DFT results

r2SCAN+D3(BJ)-ATM predicts that Ti₃Mo₃CN₂ (P31m) has a volume of 12.2 Å³ per atom. rSCAN gives IrSiP (Pmn21) (+1.5% biaxial strain in the (010) plane) a calculated band gap of 0.32 eV. Stillinger-Weber (force field) gives Cd3Hg3S2Te4 (P3m1) a bulk modulus of 48 GPa. r2SCAN+SOC gives BaCdZn₂ (R3m) a formation energy of -0.21 eV per atom. PET-OMat-S (machine-learned potential) predicts that Mg₂ScWO₆ (R3) (R3 atomic arrangement with 25% mixed pairs) has a volume of 11.4 Å³ per atom. WC gives PtPdNi₂SiGe₃ (Pm) (uniaxial strain ∥ [001]: -2.4%) a calculated band gap of 0.00 eV. DFT-HSE06 predicts that Li₂RaGeSe₄ (I4̄2m) (uniaxial strain ∥ [100]: -0.8%) has a calculated band gap of 2.46 eV. r2SCAN+rVV10 gives InB₂N₂As (Fmm2) a density of 4.944 g/cm³, a mean distance to the nearest neighbour of 1.672 Å, a lattice constant a of 6.235 Å, a lattice constant b of 10.14 Å, a lattice constant c of 5.085 Å and a mean distance from the In site to its 2 nearest neighbours of 2.203 Å. DFT-PBEsol gives BeAg2GeSe4 (C2) a volume of 22.4 Å³ per atom. DFT-PBEsol predicts that MnNi₅ (Imm2) (lattice parameters set to MnPd₅ values) has a density of states within about 0.4 eV of the Fermi level of 1.675 states/eV per atom, a spin polarisation near the Fermi level of -55.14 % and a largest spin moment on one atom of 4.206 μB. DFT-PBEsol gives AuPbTeF (P4/nmm) (remark: without LO-TO splitting) a highest zone-center phonon of 213 cm⁻¹. DFT-PBEsol predicts that Ba₂Ca₄Si₃GeO₁₄ (Pm) has a volume of 15.5 Å³ per atom. WC gives IrCoCu₂Al₆ (P3m1) (remark: doubtful: it includes the strain energy of another functional's geometry) a formation energy of -0.50 eV per atom. HSE12 gives ZrW₂SeS₅ (Cm) (lattice parameters set to ZrHf₂SeS₅ values) a calculated band gap of 0.00 eV. DFT (LDA) predicts that In₂AlGa₃Se₆ (P1) (P1 ordering) has a calculated band gap of 0.86 eV. sX-LDA predicts that Cs₂NiBrCl₅ (I4mm) has a calculated smallest direct gap of 1.587 eV. DFT-PBEsol gives Y₄AlS₃ (I4/mmm) (lattice parameters set to Y₄InS₃ values) a density of states within about 0.2 eV of the Fermi level of 0.298 states/eV per atom, a shear modulus (Hill average) of 46.94 GPa, a Young's modulus (Hill average) of 115.8 GPa, an elastic constant C11 of 172.7 GPa, an elastic constant C12 of 21.30 GPa and an elastic constant C13 of 18.41 GPa. DFT-r2SCAN gives TaMo (Fd3̄m) a volume of 16.7 Å³ per atom. MACE-MPA-0 (machine-learned potential) gives YbMn2Sn2 (I4/mmm) (remark: not the ground state) a formation energy of -0.11 eV per atom. DFT-PBEsol predicts that kyanite (Al₂SiO₅) (uniaxial strain ∥ [010]: +1.5%) has a hole mass (harmonic mean over directions) of 2.601 m_e, an energy relative to the unstrained cell of 1.817 meV/atom and a uniaxial stress, positive in tension of 4.502 GPa. PBEsol+DMFT predicts that GeMo₂C₂Sn (I4̄m2) has a largest lasting moment of a d shell in the paramagnet of 0.262 μB, a largest instantaneous moment of a d shell of 1.801 μB and a mass enhancement of the quasiparticles of 1.183. DFT-PBEsol predicts that Zr₆FeCu₅ (Immm) has a density of states within about 0.4 eV of the Fermi level of 0.919 states/eV per atom. SevenNet-0 (machine-learned potential) gives Rh₂CoAl₃ (Cmmm) a lowest optical phonon at the zone centre (negative if imaginary) of 98.36 cm⁻¹. DFT-r2SCAN gives MgTe (P4₂/mnm) (uniaxial strain ∥ [100]: -0.5%) a median energy of the optical transitions of 5.651 eV, an energy relative to the unstrained cell of -0.037 meV/atom and a uniaxial stress, positive in tension of -0.009 GPa.